Simulation summary

- Tl₃I₂Br (Immm): r2SCAN+rVV10 mean Bader charge on thallium atoms 0.62 e, mean Bader charge on iodine atoms -0.59 e, mean Bader charge on bromine atoms -0.68 e
- Ba2NiF6 (P-3m1): r2SCAN+U bulk modulus B 81 GPa